An O atom (in CHO2; bonded to C, and to La of the surface; accepting an H bond from O) of the adsorbed product of the step OH* + HCOOH → O2CH* + H2O on hydroxylated hexagonal La2O3(0001), with 10.0 OH per nm² (coverage 0.83 per nm²) was studied in r2SCAN ΔSCF on r2SCAN+rVV10 geometries (remark: its lab check passed, but had no case like this; one of several forms of this termination; the surface is metastable, as it has a lower form; the substrate's O line converged slowly; the product may have lower forms), where its initial-state component of the O 1s binding energy shift with respect to the substrate line equals 2.22 eV.